{"compound": "ZnTe", "system": "P–vacancy defect pair (P_Te–Va_Te)", "method": "DFT-HSE06", "remark": "P_Te–v_Te can rearrange into a lower defect", "defect magnetic moment μ in the q = +1 state [Bohr magnetons]": 0}
{"compound": "Y4In2O (001)", "space_group": "I4/mmm", "system": "Y-terminated, with In beneath", "method": "DFT-r2SCAN", "directionally averaged tensile surface stress [N/m]": 0.8}
{"compound": "LaCo5P3 (130)", "space_group": "Cmcm", "system": "terminated by P (out of Co2P), with half a layer of La, 2 Co, 2 Co (out of Co2P) and 2 P beneath", "method": "DFT-r2SCAN", "surface energy per unit area [J/m2]": 1.73}
{"compound": "La2MgNiO6", "space_group": "R-3", "system": "Cr atom occupying a Ni lattice site, growth conditions giving the lowest defect formation energy", "method": "r²SCAN with HSE06 band edges", "remark": "Its formation energy is below zero at every Fermi level, so either the crystal takes up this defect in bulk, or a competing phase that would limit it isn't listed", "formation energy E_f of the defect with charge +2 for a Fermi level at the top of the valence band [eV]": -2.53, "formation energy E_f of the defect with charge +1 for a Fermi level at the top of the valence band [eV]": -1.59, "formation energy E_f of the defect with charge 0 for a Fermi level at the top of the valence band [eV]": -0.14, "formation energy E_f of the defect with charge -1 for a Fermi level at the top of the valence band [eV]": 2.13}